Computed values

[ωB97M-V//ωB97X-D3(BJ)] gas-phase dissociation AsMe2(OiPr)⁺ → AsMe2⁺ + OiPr (remark: not checked against measurements): dissociation energy at 0 K = 2.88 eV
[RPBE//rev-vdW-DF2] SiHI2 adsorbed on Si-terminated MnP-type RhSi(011) (axes b < a < c) precovered with 8.2 I per nm², slab cell with a surface area of 1.58 nm² (remark: the same calculation in rev-vdW-DF2 missed its lab check on clean surfaces; the layer rearranges into a higher form than its reference, and a lower one may exist): formation energy (against HI(g), SiH4(g) and H2(g)) = 1.58 eV
[ωB97M-V/C-PCM//B3LYP-D4] aqueous cleavage of the Si-O bond of Si(OH)3-OB(OH)3⁻ (a cluster model of borosilicate glass) by water (helped by NH3), associative attack at 1 molar etchant, with 3 more water molecules included explicitly (remark: this method missed its lab check; the change with temperature is unreliable): log10 of the Eyring rate per bond in s⁻¹ (80 °C, 1 mol/L of etchant) = 0.9
[PBEsol on HSE06 geometries] β-gallia, Hg_Ga defect, charge +1, spin 1, on the Ga site with 6 O at a mean 2.00 Å, about Cs symmetry, nucleus: Ga with 6 O at 1.92 to 2.08 Å, 3.14 Å from the atom with the most spin, mean of 2 alike (remark: the isotropic part lacks core polarization): isotropic ⁶⁹Ga hyperfine coupling a = -20.1 MHz, axial ⁶⁹Ga hyperfine coupling b (A∥ = a + 2b) = 0.35 MHz
[collision-limit rate theory on ωB97M-V//ωB97X-D3(BJ)] bimolecular gas-phase exchange ScBr3 + SiH(CH3)3 → ScHBr2 + SiBr(CH3)3 (remark: not checked against measurements; no saddle was found, and the real rate may be far lower): log10 of an upper bound on the reaction probability per collision (100 °C, high-pressure limit) = -13.6, log10 of an upper bound on the reaction probability per collision (200 °C, high-pressure limit) = -10.5, log10 of an upper bound on the reaction probability per collision (300 °C, high-pressure limit) = -8.5, log10 of an upper bound on the reaction probability per collision (400 °C, high-pressure limit) = -7.0
[PBEsol] interfacial Nb in the Rh(111)/Ti-TiN(111) coincidence interface (Ti-terminated TiN), area per solute 1.00 nm², supercell with 16:13 surface cells, rotation angle 13.9°, in-plane strains in TiN of -0.4% and -0.4% (remark: not checked against measurements; an idealized interface, with no sites tried inside the TiN): segregation energy from a substitutional site in bulk Rh (negative if bound) (most stable site) = 0.11 eV
[r²SCAN+rVV10] Hf0.75Zr0.25O2 in the antipolar Pbca structure with a cation-site Si doping level of 3.12%, no applied stress, one SQS realization with cell contents Hf23Zr8SiO64: mean Bader charge of Si = 3.27 e, mean Bader charge of Hf = 2.73 e, mean Bader charge of Zr = 2.69 e, mean Bader charge of O = -1.37 e
[DD-RSH-CAM] GaAlSb2 in P-4m2, Ir_Al defect, ordered alloy (remark: a charge may not be stable): lowest stable charge = -2 e
[HSE06] V_O–N complex near the a-SiO2/a-InGaZnO4 interface, d_int = 0.3 Å (in a-SiO2, from interface #1) (remark: one site in one model; the passivant doesn't stay bonded at the defect; its depth differs with its charge): net spin moment (charge state +5) = 0.00 μB, length of the N atom's shortest bond, to O (charge state +5) = 1.224 Å, intrinsic atomic orbital (IAO) charge of the N atom (charge state +5) = 0.35 e
[HSE06 on r²SCAN geometries] amorphous In-Ga-Zn oxide (In:Ga:Zn = 3:1:1), In atom (bonded to 5 O; 3.39 Å from the defect) at interstitial H (charge -1; as H on metal; nearest metals Ga at 1.8 Å, In at 1.9 Å, Zn at 3.0 Å, In at 3.4 Å and In at 3.4 Å) (remark: such values missed their lab check, which had only other elements; a learned potential made the glass; usually not the lowest form at this charge): quadrupole coupling C_Q of ¹¹⁵In = 234 MHz
[HSE06] BN in F-43m, vanadium (V, which isn't a vacancy) on B's site, charge -1, spin 3/2, about C3v symmetry, nucleus: B with 4 N at 1.50 to 1.59 Å, 2.57 Å from the atom with the most spin, mean of 3 alike (remark: in a test radical the isotropic part was over 25% off the all-electron value): isotropic ¹¹B hyperfine coupling a = 3.07 MHz, axial ¹¹B hyperfine coupling b (A∥ = a + 2b) = 1.35 MHz
[r2SCAN] CdSe:Cl (wurtzite, P63mc) with Cl_Se on 6.25% of the Se sublattice, 1.1×10²¹ cm⁻³, periodically arranged neutral dopants, cell fixed to the undoped r2SCAN+rVV10 one (remark: not checked against measurements): mean linear lattice strain if the cell were freed = 0.366 %, lattice strain along c if the cell were freed = 0.435 %, lattice strain perpendicular to c if the cell were freed = 0.332 %, linear lattice strain per dopant density = 3.33 Å³, calculated change in the band gap from the dopants' lattice strain alone = -0.028 eV
[LC-ωPBE-D3(BJ)/SMD//B3LYP-D4] the aqueous cleavage of the Si-Si bond of SiH2-SiH2 in the ring SiH2(SiH2)5 (a cluster model of amorphous silicon) by F⁻, 3 further explicit waters, etchant at 1 mol/L, associative path (remark: this method missed its lab check): Gibbs energy of the reactant complex relative to the separated reactants (25 °C) = 31.1 kJ/mol, Gibbs energy of the first transition state relative to the separated reactants (Si-F forms, 25 °C) = 65.1 kJ/mol, Gibbs energy of the first intermediate relative to the separated reactants (adduct, 25 °C) = 62.8 kJ/mol, Gibbs energy of the second intermediate relative to the separated reactants (with the bond broken and a new group on the center, 25 °C) = 112.5 kJ/mol, Gibbs energy of the third intermediate relative to the separated reactants (with the bond broken and a new group on the center, 25 °C) = 108.4 kJ/mol, Gibbs energy of the fourth transition state relative to the separated reactants (H transfer, 25 °C) = 113.9 kJ/mol
[HSE06 on r²SCAN+rVV10 geometries] wurtzite Al0.75Sc0.25N co-doped with Zn (4.17% of cation sites) and Zr (4.17% of cation sites), zero stress, one Al32Sc12Zr2Zn2N48 SQS supercell, best unconstrained minimum-energy path found for switching 48 f.u. (remark: not checked against measurements): switching barrier = 64.2 meV per formula unit
[r2SCAN] N at the coincidence interface of Ir(111) with N-terminated WC-type TaN(0001), one solute atom per 1.02 nm², matched at 16:13 surface cells, rotated by 13.9°, TaN strained by 2.7% and 2.7% (remark: this method missed its lab check; an idealized interface, with no sites tried inside the TaN; the fracture surfaces are metastable): Rice-Wang change in the work of separation per solute atom (negative if embrittling) (solute on the TaN fracture surface) = -0.19 eV
[ωB97M-V/C-PCM//B3LYP-D4] SiH(OH)2–GeH3 + H3O⁺(aq) (Si–Ge acid hydrolysis, SiGe cluster model), 3 additional explicit water molecules, 1 M etchant, direct pathway without adduct formation (remark: this method missed its lab check; the change with temperature is unreliable; probably too high, as the hydronium must stay beside the bond; ωB97M-V's barriers for Ge and SiGe are far above those from measured etch rates): log10 of the Eyring rate per bond in s⁻¹ (80 °C, 1 mol/L of etchant) = -9.3, log10 of the Eyring rate per bond in s⁻¹ (160 °C, 1 mol/L of etchant) = -7.1
[rev-vdW-DF2] Fe substitutional at the Zr site of freestanding single-layer 1T-ZrS2 (remark: a lower bound, as the guest's own compounds aren't counted; not checked against measurements): formation energy when neutral (Zr-rich, with Fe from bcc Fe) = 5.19 eV, formation energy when neutral (S-rich, with Fe from bcc Fe) = 0.49 eV
[G0W0@ωB97X-D3(BJ)//ωB97X-D3(BJ)] gaseous SnCl3(StBu), name: (tert-butanethiolato)trichlorotin (remark: not checked against measurements): binding energy of occupied level 14 (counted from the highest, with levels of like energy grouped) = 22.3 eV, binding energy of occupied level 15 (counted from the highest, with levels of like energy grouped) = 23.0 eV, binding energy of occupied level 16 (counted from the highest, with levels of like energy grouped) = 24.8 eV, binding energy of occupied level 17 (counted from the highest, with levels of like energy grouped) = 25.6 eV, binding energy of occupied level 18 (counted from the highest, with levels of like energy grouped) = 26.5 eV
[rev-vdW-DF2] reaction Hf(N(CH3)2)4* → Hf(CH3NCH2)(N(CH3)2)3* + H* on Si-terminated HfSi(210) (axes b < c < a) (remark: this method missed its lab check): activation barrier from the adsorbed reactant = 0.86 eV, energy of the transition state relative to the gas-phase reactant = -1.94 eV
[HSE06 on r²SCAN geometries] non-crystalline In-Zn oxide of metal composition In:Zn = 1:2, Zn atom (bonded to 5 O; 3.86 Å from the defect) at interstitial H (charge -1; as H on metal; nearest metals Zn at 1.6 Å, In at 1.9 Å, Zn at 2.1 Å, Zn at 2.6 Å and Zn at 3.2 Å) (remark: such values missed their lab check; a learned potential made the glass; usually not the lowest form at this charge): quadrupole coupling C_Q of ⁶⁷Zn = -30.4 MHz
[HSE06] structural model 3 of SiO2 on (001)-oriented Si, O atom (bonded to 2 Si at 1.61 to 1.65 Å with an angle of 162°; 4.6 Å from the defect's centre; 0.6 Å into the amorphous SiO2 from the interface) at a Si vacancy with added H (charge +1; 3.1 Å into the Si from the interface) in a stack (remark: one small model of the interface; atoms move off their sites): intrinsic-atomic-orbital (IAO) charge of O (ground state) = -0.89 e
[rev-vdW-DF2] N diffusion into the Si-terminated C49-TiSi2(021) surface, axes a < c < b, the most weakly bound atom of an adsorbed layer of 9.8 N atoms/nm² (8 per cell), with the others left on the surface, from its most stable site on the surface to that up to 2.37 Å deep (remark: not checked against measurements; the real surface would probably be partly covered by its own adatoms; the layer reconstructs the surface, and other reconstructions may be lower; metastable, as a structure with one of the layer's atoms under the surface lies lower; a lower route may have been missed; the highest saddle may be that of a move along the surface; not the effective barrier, as the route passes a lower minimum that would trap the atom): energy of the saddle point relative to the starting site (without zero-point energy) = 0.38 eV
[r²SCAN+rVV10] fluorinated α-Al2O3 (0001) surface with an F coverage of 10.2 nm⁻², top Al atom (originally bonded to 3 F and 3 O) carrying 3 Cl (the surface has 3 F fewer), after surface restructuring, in a cell of 1.37 nm² (remark: a state may be metastable; the surface has many rebuilt forms, and lower ones may exist): outward displacement of the Al atom = 0.09 Å
[r²SCAN ΔSCF on r²SCAN+rVV10 geometries] a-InGaZnO4 with OH coverage of 6.9 nm⁻², N atom (bonded to 2 C and Si) of intact adsorbed SiH2(NEt2)2, surface coverage 0.43 nm⁻² (remark: not checked against measurements; one small patch, and a learned potential made the glass; the surface is metastable, as it has a lower form; at best metastable, as a reacted form is lower; a bond of the surface opens): core-level N 1s binding-energy shift (relative to N bonded to 2 C and Si in gaseous SiH2(NEt2)2) = -1.04 eV, initial-state part of the N 1s shift (relative to N bonded to 2 C and Si in gaseous SiH2(NEt2)2) = -0.09 eV, final-state (screening) part of the N 1s shift (relative to N bonded to 2 C and Si in gaseous SiH2(NEt2)2) = -0.95 eV